Simulation summary

formula; space group; system; theory; result
Si5C3Ge2; R3m, No. 160; ε_biax = +1% in the (0001) plane, all other strains zero; PBEsol; density of states within about 0.2 eV of the Fermi energy 0.228 states/eV per atom
NiSi; Pmmn; -; PBEsol; "density of states within about 0.2 eV of the Fermi energy 0.290 states/eV per atom; average electron speed at the Fermi level 5.742 10⁵ m/s"
niobium nitride (NbN); Fm-3m, No. 225; under 1.5 GPa pressure; r2SCAN; "density of states within about 0.2 eV of the Fermi energy 0.500 states/eV per atom; average electron speed at the Fermi level 8.146 10⁵ m/s"
TaZrC2; R-3m; -; AM05; density of states within about 0.2 eV of the Fermi energy 0.256 states/eV per atom
Au3Cu3Sn2; Amm2; -1.5% uniaxial strain along [010]; r2SCAN; "density of states within about 0.2 eV of the Fermi energy 0.257 states/eV per atom; E(ε) − E(0) 0.523 meV per atom; σ (uniaxial, tension positive) -0.578 GPa"
rutile WO2; P42/mnm; +3% biaxial strain in the (001) plane, other dimensions held; PBEsol; density of states within about 0.2 eV of the Fermi energy 0.243 states/eV per atom
Pb2Si3C3Sn2; P3m1; -; PBEsol; density of states within about 0.2 eV of the Fermi energy 0.323 states/eV per atom
Ga5CoTi; P4/mmm, No. 123; under uniaxial strain of -1% in the [001] direction; rev-vdW-DF2; "density of states within about 0.2 eV of the Fermi energy 0.425 states/eV per atom; E(ε) − E(0) 0.724 meV per atom; σ (uniaxial, tension positive) -1.334 GPa"